Simulation summary

Compound  Symmetry  System  Functional  Result
Cr2ScYO8  #119  (100) surface, film thickness 6.9 Å  DFT (r2SCAN)  mean distance to the nearest neighbour 1.765 Å; distance between the film's outermost nuclei 6.155 Å; shortest distance between two atoms 1.622 Å
CoTi6Se2  #189  (10-10) surface, film thickness 17.8 Å  DFT (r2SCAN)  mean distance to the nearest neighbour 2.523 Å; distance between the film's outermost nuclei 16.35 Å; shortest distance between two atoms 2.305 Å
TaO2I  Cmcm  sheet, 2 layers  HSE06+D3  mean distance to the nearest neighbour 2.203 Å; height between the outermost atoms 18.05 Å; mean spacing of the layers 10.74 Å
CaPt6B2  P6/mmm  (10-11) surface, 7.2 Å film  DFT (r2SCAN)  mean distance to the nearest neighbour 2.218 Å; distance between the film's outermost nuclei 5.402 Å; shortest distance between two atoms 2.085 Å
orthorhombic silicon diphosphide  #62  two-dimensional structure, 2L  r2SCAN+D3(BJ)  mean distance to the nearest neighbour 2.244 Å; height between the outermost atoms 12.62 Å; mean spacing of the layers 7.047 Å
AuAg2  Immm  (100) surface, 7.1 Å film  DFT (r2SCAN)  mean distance to the nearest neighbour 2.831 Å; distance between the film's outermost nuclei 5.659 Å; shortest distance between two atoms 2.805 Å
PdAuSn6Sb2  C2  (100) surface, 5.8 Å film  DFT (r2SCAN)  mean distance to the nearest neighbour 2.783 Å; distance between the film's outermost nuclei 3.004 Å; shortest distance between two atoms 2.742 Å
PtRhGe2  #31  (010) surface, film thickness 16.6 Å  DFT (r2SCAN)  mean distance to the nearest neighbour 2.457 Å; distance between the film's outermost nuclei 15.69 Å; shortest distance between two atoms 2.428 Å